First-principles data

La3Cu4ScO8 (P6_3/mmc, no. 194)
functional: r²SCAN
elastic shear modulus: 29 GPa
modulus of elasticity: 81 GPa

ZnBe31O32 (I-4m2, no. 119)
functional: HSE06
computed electronic band gap: 8.5 eV

Sn3Te2Se (Cm)
functional: HSE06
computed minimum direct band gap: 0.20 eV

CsCuPSe3 (P21/c)
functional: HSE06
computed minimum direct band gap: 2.66 eV
computed energy gap including spin-orbit interaction: 2.42 eV

LiPaTcBi (F-43m, no. 216)
functional: HSE06
computed electronic band gap: 0.5 eV

BiGaO3 (R3c)
functional: DD-RSH-CAM with spin-orbit coupling
computed electronic band gap: 4.5 eV

(11-21)-oriented HfVN3 surface (P6_3/mmc, no. 194)
functional: r²SCAN
remark: perhaps lowered by a distortion
surface energy γ: 1.1 J/m²

La2RuIrB2 (P2_1, no. 4)
functional: PBEsol
elastic shear modulus: 24 GPa
modulus of elasticity: 66 GPa